Q: What does HSE06 hybrid DFT give for tetragonal Al$_{4}$Au$_{3}$PdY$_{2}$ (P$\bar{4}$m2, tetragonal)?
A: The mean density of states in a window of roughly ±0.4 eV centred on E$_{F}$ is 0.390 states/eV per atom.

Q: What does DFT-LDA give for a Cd$_\text{Al}$ center (site 6 of 7) in monoclinic ordered Ga$_{0.125}$Al$_{0.875}$P$_{0.375}$As$_{0.625}$ (Pm, monoclinic) (1-in-14 replacement) (remark: doubtful: it includes the strain energy of another functional's geometry)?
A: The substitution energy is 1.7 eV.

Q: What does DFT (PBEsol) give for a neutral O$_\text{i}$ center in tetragonal CCrNNb (P4/mmm, tetragonal) (cell size N$_{atoms}$ = 32)?
A: The maximum host-atom displacement Δr$_{max}$ is 0.495 angstrom.

Task: estimate the HSE06 hybrid DFT result for a neutral Vac$_\text{Ta}$ center (site 1 of 3) in trigonal C$_{2}$TaV (P3, trigonal) (cell size N$_{atoms}$ = 36).
Answer: mean density of states in a window of roughly ±0.4 eV centred on E$_{F}$ 0.326 states/eV per atom